| crystal | symmetry | system | functional | remark | energy of substitution [eV] |
|---|---|---|---|---|---|
| Ca₂NH | P3̄m1 | C substituting for N (C_N), 1 out of 9 | DFT-PBE | - | 3.91 |
| Ga₂In₂Se₃Te | P3m1 | Hg substituting for In (Hg_In) (site 1 of 2), 1 out of 8 | PBE+D3(BJ) | - | 1.02 |
| MoTiS₃Te | P3m1 | Sb substituting for Ti (Sb_Ti), 1 out of 4 | MACE-MPA-0 (machine-learned potential) | doubtful: it includes the strain energy of another functional's geometry | 3.12 |
| Ni₂CoS₄ | Fddd | Al substituting for Co (Al_Co), 1 out of 4 | DFT-PBEsol | - | -0.21 |
| orthorhombic perovskite SnCdO₃ | - | Ga substituting for Cd (Ga_Cd), 1 out of 8 | vdW-DF2 | doubtful: it includes the strain energy of another functional's geometry | -0.34 |
| Sn2GeSeTe2 | P3m1 | P substituting for Te (next to 3 Ge and 3 Sn), 1 in 8 | DFT-PBE | doubtful: it includes the strain energy of another functional's geometry | 0.68 |
| Ga₂S₂Te | I4₁md | Pb substituting for Ga (Pb_Ga), 1 out of 12 | MACE-MPA-0 (machine-learned potential) | - | 1.46 |
| PtTaSe₄ | P3̄m1 | P substituting for Se (P_Se) (next to 3 Pt), 1 out of 16 | DFT (r2SCAN) | doubtful: it includes the strain energy of another functional's geometry | 0.85 |
| InCuS₂ | P6₃/mmc | Ge substituting for In (Ge_In), 1 out of 8 | SCAN | doubtful: it includes the strain energy of another functional's geometry | 1.69 |
| GaAlP2 | P-4m2 | Cd substituting for Al, 1 in 8 | DFT-PBEsol | doubtful: it includes the strain energy of another functional's geometry | 1.93 |
| CSi₇ | Pmm2 | Al substituting for C (Al_C), 1 out of 4 | DFT-PBEsol | doubtful | -0.23 |
| AlSc₂ | P6₃/mmc | Ga substituting for Al (Ga_Al), 1 out of 12 | DFT-PBE | - | -0.41 |